Calculations on O_As-H_i in gallium(III) arsenide (charge +1, spin 1/2, about Cs symmetry, nucleus: As with 4 Ga at 2.43 to 2.45 Å, 2.43 Å from the atom with the most spin, mean of 2 alike) with PBEsol on HSE06 geometries (remark: this charge is never the stable one) yield a quadrupole coupling eQVzz/h of ⁷⁵As of 15.0 MHz and a net spin on the atom (in its Voronoi cell) of 0.049 electrons. Calculations on Nb on Hf's site next to Sn on Hf's site in monoclinic HfO2 in P21/c (charge 0, spin 1/2, about C1 symmetry, nucleus: Hf with 7 O at 2.03 to 2.25 Å, 3.28 Å from the atom with the most spin) with r2SCAN on HSE06 geometries (remark: hardly checked against measurements for such a metal; the isotropic part lacks core polarization) yield an isotropic ¹⁷⁷Hf hyperfine coupling a of 5.70 MHz and an axial ¹⁷⁷Hf hyperfine coupling b (A∥ = a + 2b) of 0.28 MHz. Calculations on F on O's site next to Ti on Zr's site in monoclinic ZrO2 in P21/c (charge 0, spin 1/2, on the O site with 3 Zr at a mean 2.09 Å, about C1 symmetry, nucleus: O with 3 Zr at 2.15 to 2.27 Å and 1 Ti at 2.16 Å, 2.16 Å from the atom with the most spin) with r2SCAN on HSE06 geometries (remark: in a test radical the isotropic part was over 25% off the all-electron value) yield an isotropic ¹⁷O hyperfine coupling a of 1.41 MHz and an axial ¹⁷O hyperfine coupling b (A∥ = a + 2b) of -1.66 MHz. With r2SCAN with HSE06 band edges, we obtain for Er on La's site in rhombohedral LaAlO3 in R-3c (with the pure elements as reservoirs) (remark: the guest's 4f shell is frozen; not checked against measurements) a formation energy with Fermi level in mid gap of 0.50 eV and a most stable charge with Fermi level in mid gap of 0.00 e. With PBEsol ΔSCF on HSE06 geometries, we obtain for a Hf atom (bonded to 5 O at 2.03 to 2.22 Å and 1 N at 2.34 Å; bonded to the added N; 0.4 Å into the amorphous HfO2 from the interface) at an O vacancy with added N (charge +1; 0.2 Å into the amorphous HfO2 from the interface) in a stack of HfO2 on InGaZn4O7 (both amorphous) (remark: atoms' shifts narrowly missed their lab check; one small model of the interface; the frozen core made Hf's shifts 21% too large in test molecules) a core-level Hf 4f binding-energy shift (relative to the mean line inside the amorphous HfO2 without the defect) of 0.11 eV, an initial-state part of the Hf 4f shift (relative to the mean line inside the amorphous HfO2 without the defect) of 0.20 eV and a final-state (screening) part of the Hf 4f shift (relative to the mean line inside the amorphous HfO2 without the defect) of -0.09 eV. Calculations on an O atom (bonded to 3 In and 1 Zn; 3.94 Å from the defect) at interstitial H (charge +1; as a hydroxyl; nearest metals In at 2.5 Å, In at 2.5 Å, In at 2.7 Å, Zn at 3.0 Å and In at 3.3 Å) in amorphous InGaZnO_x (In/Ga/Zn molar ratio 2/1/2) with LAK on r2SCAN geometries (remark: such values missed their lab check; a learned potential made the glass) yield a quadrupole coupling C_Q of ¹⁷O of 1.09 MHz. Calculations on a Cl atom (bonded to Al of the surface) of reacted SiHCl3 (split into Cl2HSi (on Al) and Cl (on Al)) on bare (111)-oriented aluminum surface (coverage = 0.91/nm2) with PBEsol ΔSCF on r2SCAN+rVV10 geometries (remark: its lab check passed, but had no case like this; other products may be lower) yield a core-level Cl 2p3/2 binding energy (from the Fermi level, calibrated to one measured line) of 198.25 eV. Calculations on La-doped tetragonal (P42/nmc) HfO2 with La on 6.25% of cation sites and compensating vacancies on 1.56% of O sites (coherent with the (001) plane of the polar phase at 0% biaxial strain, in its own most stable orientation, one SQS supercell (Hf30La2O63)) with r2SCAN+rVV10 (remark: the tetragonal cell is distorted, and is tetragonal only on average) yield a mean Bader charge of La of 2.16 e, a mean Bader charge of Hf of 2.73 e and a mean Bader charge of O of -1.37 e. With HSE06 on r2SCAN geometries, we obtain for O on S's site at the I2 stacking fault on (0001) in cadmium(II) sulfide in P6_3mc, No. 186 (charge state 0) (remark: not checked against measurements) a segregation energy (on the site nearest the fault plane, negative if bound) of 0.032 eV and a segregation energy (on the lowest site near the fault, negative if bound) of 0.001 eV. Calculations on a single N atom on free-standing single-layer 1H-WS2 with a monovacancy in the upper S plane with r2SCAN+rVV10 (remark: a lower path may be missing; the atom probably desorbs more easily than it passes) yield a zero-point correction to the barrier to pass through the sheet from where it lands (from above) of -0.03 eV. Calculations on a bilayer of H-WSeTe (Se-W-Te from the bottom) on H-WSeTe (Te-W-Se from the bottom) in AbA BaB stacking (stacking order: bottom → top, anions: uppercase) with HSE06 on r2SCAN+rVV10 geometries (remark: not checked against measurements) yield a valence band maximum relative to the vacuum above (at Γ) of -4.479 eV, a share of the valence band maximum on layer 1 from the bottom of 50 %, a share of the valence band maximum on layer 2 from the bottom of 50 %, a conduction band minimum relative to the vacuum above (at K) of -3.103 eV, a share of the conduction band minimum on layer 1 from the bottom of 50 % and a share of the conduction band minimum on layer 2 from the bottom of 50 %. With PBE0-D3(BJ)/SMD//B3LYP-D4 with no outer waters, we obtain for the aqueous conversion of [GeF2(H2O)] (trigonal pyramidal, singlet) to [GeF2(H2O)2] (seesaw, singlet) (balanced with H2O(l)) (remark: not checked against measurements) a standard Gibbs energy change at 25 °C of 14.6 kJ/mol. Calculations on an O atom (bonded to 3 In; 3.07 Å from the defect) at an O vacancy holding one H (charge -1; as H on metal; the missing O was bonded to 3 In; nearest metals In at 1.8 Å, In at 2.1 Å, In at 2.7 Å, In at 3.5 Å and In at 3.6 Å) in In-Zn-O in the amorphous phase (In:Zn at. ratio 2:1) with r2SCAN (remark: not checked against measurements; a learned potential made the glass; it may ionize in a larger cell; metals trap two of the electrons, and in HSE06 such forms are almost never as stable as charge +1; without the cell's charged background, about 0.2 eV higher per unit of positive charge; with the core hole its sign may differ) yield an initial-state O 1s binding-energy shift (relative to its element's mean in the defect-free film) of -0.22 eV and an initial-state O 1s binding-energy shift (relative to the same atom without the defect) of 0.01 eV. With DD-r2SCAN, we obtain for S on O's site next to Sn on Si's site in α-quartz SiO2 in P3221 (net spin 0 μB at charge +2 and 1 μB at charge +1, in a metastable form at charge +1) (remark: it has rearranged away from the named sites; one charge is never the lowest (negative U); one vibration describes it poorly; such values missed their lab check) a Huang Rhys factor (charge +2, from the geometry of charge +1) of 81, an effective phonon energy (charge +2, along the +2/+1 configuration coordinate) of 22 meV, a Huang Rhys factor (charge +1, from the geometry of charge +2) of 130, an effective phonon energy (charge +1, along the +2/+1 configuration coordinate) of 16 meV, an emission width at 0 K (electron capture at charge +2) of 0.59 eV and an emission width at 0 K (hole capture at charge +1) of 0.52 eV. With r2SCAN+rVV10, we obtain for a free-standing (001) film of 6 cation layers cut from monoclinic (P21/c) ZrO2 (2×1 cell, bare, doped with 1 Al for Zr and 1 interstitial H per 54 Å² cell, dopants in the second cation layer) (remark: not checked against measurements) a mean change on doping in the bond vectors of cation layer 1 (counted from the face near the dopants) of 0.26 Å, a mean change on doping in the bond vectors of cation layer 2 (counted from the face near the dopants) of 0.25 Å, a mean change on doping in the bond vectors of cation layer 3 (counted from the face near the dopants) of 0.07 Å, a mean change on doping in the bond vectors of cation layer 4 (counted from the face near the dopants) of 0.02 Å, a mean change on doping in the bond vectors of cation layer 5 (counted from the face near the dopants) of 0.01 Å and a mean change on doping in the bond vectors of cation layer 6 (counted from the face near the dopants) of 0.01 Å. Calculations on an H atom (of a hydroxyl; nearest O at 0.985 and 1.82 Å; its O has In at 2.27 Å (which has 5 O), In at 2.30 Å (4 O), In at 2.31 Å (5 O)) at an O vacancy holding two H (charge +2; as one H on metal and a hydroxyl; the missing O was bonded to 3 In; nearest metals In at 2.2 Å, In at 2.3 Å, In at 2.4 Å, In at 3.2 Å and In at 3.2 Å) in amorphous In2O3 with LAK on r2SCAN geometries (remark: such values missed their lab check, which had only other elements; a learned potential made the glass) yield a quadrupole coupling C_Q of ²H of 0.230 MHz and a field-gradient asymmetry η of 0.07. Calculations on the reaction Si-O + NH3 → Si-NH2 + H-O of one molecule with one Si-O bond in amorphous phase of Hf2Si2O5N2 (local environment of one typical 1.59 Å bond: 4 O around the attacked Si, 1 Si and 1 Hf around the departing O, with a 129° bond angle at the latter) with transition-state theory on r2SCAN+rVV10 (remark: not checked against measurements; a learned potential made the glass; other bonds change too; the highest of 2 saddles; includes the molecule's move from another atom, where it may react more easily; a higher saddle may lie on the way; no tunnelling or back reaction) yield a log10 of the prefactor in s⁻¹ (including the zero-point term, 25 °C) of 15.7, a log10 of the prefactor in s⁻¹ (including the zero-point term, 400 °C) of 14.4 and a log10 of the prefactor in s⁻¹ (including the zero-point term, 900 °C) of 14.1. Calculations on a free-standing 0.67 nm thick (100) film of NbP in I41md (4 atomic layers, with 2.6 O atoms/nm² adsorbed in an ordered layer on the top face) with RPBE on rescaled r2SCAN geometries (remark: functionals differ widely on its moments) yield a largest atomic magnetic moment of 0.00 μB. Calculations on a Zn atom (bonded to 4 O; 3.77 Å from the defect) at interstitial H (charge +1; as a hydroxyl; nearest metals Zn at 2.5 Å, Ga at 2.5 Å, Zn at 2.5 Å, Zn at 2.6 Å and Zn at 2.7 Å) in amorphous Ga-Zn oxide (Ga:Zn = 1:5) with r2SCAN (remark: such values missed their lab check; a learned potential made the glass) yield a quadrupole coupling C_Q of ⁶⁷Zn of -16.0 MHz and a field-gradient asymmetry η of 0.70. With r2SCAN, we obtain for hafnium at the coincidence-lattice interface of copper (111) with the tantalum-terminated (0001) face of WC-type TaN (on the highest-compression Cu site, 1 solute per 0.66 nm², 4:3 surface-cell ratio, 30° in-plane rotation, TaN under -0.6% and -0.6% strain) (remark: not checked against measurements; an idealized interface, with no sites tried inside the TaN) a segregation energy from a substitutional site in bulk Cu (negative if bound) of -0.12 eV. Calculations on Co on Ge's site in rutile GeO2 in P42/mnm (charge -2, spin 3/2, about D2h symmetry, nucleus: Co with 6 O at 2.01 Å, part of the defect and with the most spin) with HSE06 yield a net spin on the atom (in its Voronoi cell) of 2.718 electrons, a net s spin on the atom (in its PAW sphere) of 0.005 electrons, a net p spin on the atom (in its PAW sphere) of 0.010 electrons and a net d spin on the atom (in its PAW sphere) of 2.697 electrons. Calculations on a free-standing 1.91 nm thick (110) film of zirconium disilicide in Cmcm, No. 63 (32 atomic layers, symmetric Si termination, as-cut d12 = 0.37 Å to the subsurface Si layer) with RPBE on rescaled r2SCAN geometries yield a density of states at the Fermi level of 0.254 states/(eV atom). With HSE06, we obtain for the Mo_Ga defect in monoclinic gallia (at the Ga site with 6 O neighbors (average distance 2.00 Å), spin moment 1 μB in the +2 charge state and 2 μB in the +1 charge state) (remark: the host also self-traps holes; such energies were too low in their lab check) a vertical emission energy if radiative (hole capture at charge +1) of 1.08 eV and a vertical photoionization energy (hole release from charge +2) of 3.08 eV. With HSE06 at r2SCAN's lattice, we obtain for B_Be-Va_O in wurtzite beryllia (charge +1, C3v symmetry, atom: the defect's B, with 3 O as neighbours) a single-atom (Einstein) wavenumber (stiffest axis, with all other atoms held) of 756 cm-1.